Computed values

hydrogenated amorphous SiCN with 39 atomic percent hydrogen (simulated as Si36N22C28H54), reaction Si-CH3 + H2O → Si-OH + CH4 of one molecule with one Si-CH3 bond, site-averaged over 3 representative bonds by rev-vdW-DF2 on r2SCAN+rVV10 geometries (remark: the same calculation in r2SCAN+rVV10 missed its lab check on reaction energies; the glass is a bond-switching model) -> energy of reaction (referenced to the free gas and pristine glass, with the byproduct desorbed to the gas phase, negative when favorable) -1.12 eV
reaction Ru(Me-amd)2* → Ru(Me-amd)* + Me-amd* on Ru(10-15), Me-amd: N,N'-dimethylacetamidinate by optB88-vdW//rev-vdW-DF2 (remark: this method puts whole depositions too far uphill) -> reaction energy for separately adsorbed reactants and products -0.42 eV
the reaction SiClN(C(CH3)(NCH(CH3)2))(CH(CH3)2)* → iPr-amd* + SiCl* on Si-terminated NiSi2(111), iPr-amd: N,N'-diisopropylacetamidinate by rev-vdW-DF2 (remark: not checked against measurements) -> reaction energy for separately adsorbed reactants and products 0.07 eV
amorphous Si3N4 with 4.3 NH2 and 4.3 NH per nm², reaction [C2H3O2]* + HfCpCl3 → Cl* + [C2H3O2]Hf(C5H5)Cl2 (HfCpCl3 = trichloro(cyclopentadienyl)hafnium) at a full inhibitor layer of acetic acid (bound by AcOH + NH2* → C2H3O2* + NH3; 4.3 per nm²), 1.16 nm² cell by HSE06-D3(BJ)//r2SCAN+rVV10 (remark: not checked against measurements; its edge-sharing tetrahedra may be unusually reactive; one patch of a glass that a learned potential made; the slab has a lower form) -> overall reaction energy, separated reactants to separated products 0.26 eV
surface reaction C5H5* → cyclo[CCHCHCHCH]* + H* over Rh(211) by rev-vdW-DF2 (remark: not checked against measurements) -> reaction energy for separately adsorbed reactants and products 0.12 eV
fluorinated monoclinic HfO2(001), with 7.6 bridging F per nm², etch step HCl(g) → Cl (on 1 Hf) + H (on 1 O) (HCl splitting its H-Cl bond, starting over Hf and O), 1.06 nm² cell by rev-vdW-DF2//r2SCAN+rVV10 (remark: not checked against measurements; the surface is metastable, as it has a lower form) -> reaction energy with the separated reactants as the zero of energy -1.18 eV
bare (110) face of tungsten, reaction WCl5 → WCl4* + Cl* at a full inhibitor layer of bis(dimethylamino)dimethylsilane (bound by SiMe2(NMe2)2 → SiC4H12N* + C2H6N*; 1.3 per nm²), surface cell area 1.48 nm² by optB88-vdW//r2SCAN+rVV10 (remark: not checked against measurements) -> reaction energy with the products still adsorbed, referenced to the separated reactants -3.24 eV
dissociation of adsorbed SiH3 into adsorbed SiH2 and H on Ir(111) by rev-vdW-DF2 (remark: not checked against measurements) -> reaction energy for separately adsorbed reactants and products -1.07 eV
TiN(100) (clean surface), reaction Ru(tmm)(CO)3 → Ru(tmm)(CO)2* + CO* (Ru(tmm)(CO)3 = tricarbonyl(trimethylenemethane)ruthenium) at a full inhibitor layer of 3-hexyne (bound by hexyne → C6H9* + ½ H2; 2.8 per nm²), surface cell area 1.78 nm² by r2SCAN+rVV10 (remark: not checked against measurements; its electronic state is in doubt) -> reaction energy with the products still adsorbed, referenced to the separated reactants 0.55 eV
the reaction BH2Br* → BH2* + Br* on Mo(110) by rev-vdW-DF2 (remark: not checked against measurements) -> reaction energy for separately adsorbed reactants and products -1.04 eV
a-SiO2 (4.1 OH/nm²), reaction O-H* + Ru(EtCp)2 → O-Ru(EtCp)* + EtCpH (Ru(EtCp)2 = bis(ethylcyclopentadienyl)ruthenium) at a full inhibitor layer of CF3COOH (bound by CF3COOH + OH* → C2O2F3* + H2O; 3.4 per nm²), surface cell area 1.45 nm² by r2SCAN+rVV10 (remark: not checked against measurements; one patch of a glass that a learned potential made; the separated products may be too high; the slab has a lower form) -> overall reaction energy, separated reactants to separated products 2.22 eV
Zn(C2H5)* → Zn* + C2H5* on Co(0001) by rev-vdW-DF2 (remark: this method puts whole depositions too far uphill) -> reaction energy for separately adsorbed reactants and products -0.06 eV
hydroxylated monoclinic ZrO2(-111), with 4.5 bridging OH per nm², reaction O-H* + HfCpCl3 → O-Hf(C5H5)Cl2* + HCl (HfCpCl3 = trichloro(cyclopentadienyl)hafnium), 1.33 nm² cell by r2SCAN+rVV10 (remark: not checked against measurements) -> overall reaction energy, separated reactants to separated products -1.62 eV
reaction Zr(N(CH3)2)2(Cp)* → Zr(N(CH3)2)(Cp)* + N(CH3)2* on Si-terminated ZrSi2(021) (axes c < a < b) by optB88-vdW//rev-vdW-DF2 (remark: this method puts whole depositions too far uphill) -> reaction energy for separately adsorbed reactants and products -0.74 eV
Si0.5Ge0.5(100)-(2×1) with its dimer atoms each bearing one F, etch step (*Ge)(*GeF)(*Si)SiF → the surface without it + SiF2(g) (SiF2 leaving, with its neighbour's F), bonded neighbors of one Si in the initial state: F (1.59 Å), Si (2.36 Å), Ge (2.39 Å), Ge (2.47 Å), lateral cell area 1.22 nm² by RPBE//r2SCAN+rVV10 (remark: r2SCAN+rVV10 missed its lab check on desorption; for the first to leave a perfect terrace; one random arrangement of the alloy; other bonds change too) -> ΔE_r for forming the separated products 1.82 eV
otherwise H-covered Si(110), reaction SiH2CH3* → SiH* + CH4(g) (elimination from an adsorbed fragment; the group's CH3 leaves with one of its own H atoms) at two bonded surface atoms (Si-SiH2CH3 and Si-H), 1.25 nm² cell by ωB97M-V//r2SCAN+rVV10 with a CCSD(T) cluster correction (remark: not checked against measurements) -> ΔE to the non-interacting products (reaction energy) 2.04 eV, E_rxn, adsorbed final state, no desorption 1.86 eV, product desorption energy 0.17 eV